| Crystal | Space group | Method | Shear sound speed (polycrystalline) [km s⁻¹] | Θ<sub>D</sub> (elastic) [K] |
|---|---|---|---|---|
| Ta<sub>2</sub>Nb<sub>3</sub>W | Cmmm | PET-OMAD-S (machine-learned potential) | 1.471 | 192.5 |
| Sr<sub>2</sub>PtZn | Amm2 | HSE06 | 1.700 | 182.8 |
| VWCu2 | Cmmm | HSE06 | 2.432 | 344.6 |
| InGa3Sb4 | Pmm2 | SevenNet-0 (machine-learned potential) | 1.643 | 173.5 |